First-principles data

According to PBE+D3(BJ), BiVS4 (space group P-6m2) (ferromagnetically ordered) has an energy of formation of -0.32 eV per atom.
At the PBE level, KLi6BiO6 (space group R-3m) shows an energy of formation of -1.72 eV per atom.